DFT results

Q: What does LDA give for monoclinic Sr₅N₂SeS [Cm]?
A: The CBM effective mass is 0.25 m_e.